DFT results

- α-cristobalite SiO2(101) with 4.9 single silanols per nm², etch step (*NH)SiF(CH3)2 + H2O(g) → *NH2 + SiF(CH3)2(OH)(g) (H2O breaking the last Si-N back bond), 1.63 nm² cell: HSE06-D3(BJ)//r2SCAN+rVV10 calculated band gap of the thin slab before the reaction step, including surface states 6.88 eV, position of the slab's highest filled level prior to reaction, with the vacuum level set to zero -7.91 eV, vacuum-referenced lowest unoccupied eigenvalue of the slab prior to the step -1.03 eV, calculated thin-slab band gap including surface states after the reaction step and removal of any gaseous product 6.97 eV, top of the slab's occupied states relative to vacuum at the end of the step, with any evolved gas removed -8.25 eV, E_LUMO of the reacted slab (E_vac = 0, any gas product removed) -1.29 eV
- hydroxylated α-Al2O3(0001), with 15.3 bridging OH per nm², reaction O-Al(NMe2)2* + H2O → O-Al(NMe2)(OH)* + HNMe2 (co-reactant's ligand exchange; following O-H* + Al(NMe2)3 → O-Al(NMe2)2* + HNMe2; the grafted Al is bonded to one O and one OH of the surface), 1.37 nm² cell: HSE06-D3(BJ)//r2SCAN+rVV10 calculated thin-slab band gap including surface states before the reaction 4.31 eV, ε_HOMO of the starting slab relative to the vacuum level -5.13 eV, lowest unoccupied eigenvalue of the slab prior to the step (E_vac = 0) -0.82 eV, calculated band gap of the thin slab after the reaction step (surface states included, any gas-phase product removed) 4.54 eV, top of the slab's occupied states referenced to vacuum after the step once any gaseous product has left -5.39 eV, post-reaction slab LUMO (vs. vacuum, any volatile product removed) -0.84 eV
- Si2N2O (amorphous, surface groups per nm²: 1.7 NH2, 3.4 OH, 3.4 NH), etch step (*N)(*O)2Si(NH2) + HCl(g) → (*N)(*O)2SiCl + NH3(g) (HCl replacing NH2), at the Si that starts bonded to O at 1.63, O at 1.64, N at 1.71 and N at 1.72 Å, whose 1.71 Å bond breaks, 1.18 nm² cell: HSE06-D3(BJ)//r2SCAN+rVV10 (remark: its edge-sharing tetrahedra may be unusually reactive; one patch of a glass that a learned potential made; one site of one small amorphous model; the surface is metastable, as it has a lower form) calculated thin-slab band gap including surface states after the reaction step and removal of any gaseous product 5.27 eV, top of the slab's occupied states relative to vacuum at the end of the step, with any evolved gas removed -6.68 eV, E_LUMO of the reacted slab (E_vac = 0, any gas product removed) -1.40 eV